Computed values

Q: What does HSE06 give for Ag₂AlBSe₄ (space group I4̄, no. 82)?
A: The calculated minimum direct band gap is 2.446 eV and the hole effective mass (harmonic mean over directions) is 0.739 mₑ.

Task: estimate the PBEsol result for CdZrO3 (space group Pnma) (at 10 GPa).
Answer: calculated minimum direct band gap 2.881 eV

Q: What does r2SCAN+rVV10 give for C₁₈H₄I₄N₄S₄ (space group P1̄, no. 2) (external pressure of 4 GPa)?
A: The calculated minimum direct band gap is 1.293 eV.

Q: What does LC-ωPBE+SOC give for Ca2AuP (space group R3m)?
A: The calculated minimum direct band gap is 4.670 eV, the Voigt–Reuss–Hill shear modulus is 18.63 GPa, the Young's modulus E in the Hill approximation is 47.99 GPa, the elastic tensor component C11 is 74.06 GPa, the elastic tensor component C12 is 28.43 GPa and the elastic tensor component C13 is 21.97 GPa.

Task: estimate the rev-vdW-DF2 result for ordered AlSe₀.₅S₀.₅ (space group P2₁/m, no. 11).
Answer: calculated minimum direct band gap 1.976 eV

Task: estimate the HSE06+D3 result for C₈H₄P₂ (space group P2₁/c, no. 14).
Answer: calculated minimum direct band gap 2.760 eV and hole effective mass (harmonic mean over directions) 1.600 mₑ

Task: estimate the SCAN0 result for KMgBiI₆ (space group P312, no. 149) (external pressure of 3 GPa).
Answer: calculated minimum direct band gap 4.260 eV

Task: estimate the r2SCAN+D3(BJ) result for Hf3TeS5 (space group P31m).
Answer: calculated minimum direct band gap 1.536 eV